Calculated properties

compound, symmetry, system, theory, remark, result
Ba2Au, Fm-3m, -, HSE06, -, minimum optical phonon frequency ω_min at the Γ point (imaginary modes negative) 67.28 cm^-1
orthorhombic BeHgZnS3, No. 44, "+1.5% (100) biaxial strain, out-of-plane dimension fixed", r²SCAN, without LO-TO splitting, highest phonon wavenumber at q = 0 (without LO–TO splitting) 526 cm^-1
tetragonal ordered Sr0.25Ba0.75S, No. 123, -, PET-OMat-S (machine-learned potential), -, K0 42 GPa
LaAlB2O6, R-3, -, TM, -, orientationally averaged effective hole mass (harmonic average) 2.447 m₀
orthorhombic ordered Sn0.25Si0.25Ge0.5, No. 25, -, LAK, -, mean atomic volume 26.2 Å3/atom
Bi2Sb2SSeTe4, Cm, +1% uniaxial strain along [001], r2SCAN+D3(BJ), -, length of lattice vector a 20.15 Å; b-axis length 4.226 Å; unit-cell edge length c 7.413 Å; crystal density 6.799 g/cc; mean distance to the closest neighbouring atom 2.910 Å; shortest S–X distance (X in the first shell) 2.589 Å
tetragonal SrCuAsF, No. 129, -, PBEsol, -, "near-Fermi-level density of states (DOS, window half-width ≈ 0.2 eV) 0.364 states/eV per atom"
tetragonal Ba3Y2S6, No. 139, -, PBEsol, -, "minimum optical phonon frequency ω_min at the Γ point (imaginary modes negative) -26.85 cm^-1; relative permittivity εr (electronic contribution, averaged over directions) 5.485; directionally averaged long-wavelength refractive index 2.342"
monoclinic Pb5ZnS5Te, No. 8, -, PBEsol, -, orientationally averaged effective hole mass (harmonic average) 0.267 m₀
tetragonal NbCu3, No. 139, -, OFR2, -, "near-Fermi-level density of states (DOS, window half-width ≈ 0.2 eV) 0.376 states/eV per atom; mean Fermi speed 4.056 10⁵ m/s"
V2TaWGe8, P-1, -, LDA, doubtful: it includes the strain energy of another functional's geometry, formation energy from the elements -0.18 eV per atom
rhombohedral ordered Zn0.2Cd0.8S0.4Se0.6, No. 160, "+2% (0001) biaxial strain, out-of-plane dimension fixed", r²SCAN, -, elastic strain energy 7.774 meV/atom; average in-plane stress (tensile positive) 2.276 GPa